* NiAs-type ScTe, (112̄0) in-plane biaxial strain of -1%: PBEsol atomic volume 24 Å3/atom
* VNi₂AgS₄ (P4̄2m, no. 111): r2SCAN+rVV10 net magnetization 0.2 μB per atom